When a PbBrF(001)/monoclinic Ga₂O₃(100) stack is calculated with r2SCAN+rVV10, the W_sep is 0.316 J m-2, the minimum atom–atom distance between film and substrate is 2.97 Å and the interfacial dipole energy is -0.212 eV. We ran r2SCAN+rVV10 on a Li(110)/TaTe₂(201̄) stack and found that its W_sep is 1.37 J m-2, its minimum atom–atom distance between film and substrate is 2.59 Å and its ΔΦ (Li relative to TaTe₂) is -1.67 eV. When a NdB₆(111)/WC(101̄1) stack, lattice match 2 is calculated with r2SCAN+rVV10, the W_sep is 2.97 J m-2, the minimum atom–atom distance between film and substrate is 1.67 Å and the ΔΦ (NdB₆ relative to WC) is -0.0491 eV. We ran r2SCAN+rVV10 on a W₂B(001)/Ba₂ZrS₄(001) stack (remark: this method failed a lab check: work of separation) and found that its W_sep is 1.72 J m-2. When Cu₃Au(111)/TeO₂(100) is calculated with r2SCAN+rVV10 (remark: this method failed a lab check: a work of adhesion's change between two substrates), the W_sep is 0.530 J m-2, the W_adh (upper limit 2 × metal surface energy) is 0.535 J m-2 and the contact angle θ is 132 degrees. We ran r2SCAN+rVV10 on a MgPd(110)/Al(100) stack, lattice match 4 and found that its W_sep is 2.53 J m-2, its minimum atom–atom distance between film and substrate is 2.44 Å and its ΔΦ (MgPd relative to Al) is -0.155 eV. When a MgAg(110)/cubic ZnS(110) stack is calculated with r2SCAN+rVV10 (remark: this method failed a lab check: work of separation), the W_sep is 0.881 J m-2. When a Li₂Te(111)/tetragonal BaTiO₃(210) stack is calculated with r2SCAN+rVV10, the W_sep is 0.940 J m-2, the minimum atom–atom distance between film and substrate is 1.77 Å and the interfacial dipole energy is 0.192 eV. When P63/mmc InGaO3(10-12) on Fm-3m PbTe(110), fit 2 is calculated with r2SCAN+rVV10, the W_sep is 0.892 J m-2, the minimum atom–atom distance between film and substrate is 2.29 Å and the interfacial dipole energy is 1.10 eV. We ran r2SCAN+rVV10 on a Zr₂Ni(110)/Ru(0001) stack and found that its W_sep is 4.80 J m-2, its minimum atom–atom distance between film and substrate is 2.67 Å and its ΔΦ (Zr₂Ni relative to Ru) is -1.58 eV. When I4/mmm In(101) on I4/mcm CoSn2(101), fit 3 is calculated with r2SCAN+rVV10, the W_sep is 1.17 J m-2, the minimum atom–atom distance between film and substrate is 2.55 Å and the ΔΦ (In relative to CoSn₂) is -0.512 eV. When an YPO₄(110)/Na₂HgO₂(001) stack is calculated with r2SCAN+rVV10, the W_sep is 0.617 J m-2, the minimum atom–atom distance between film and substrate is 2.17 Å and the interfacial dipole energy is 2.18 eV.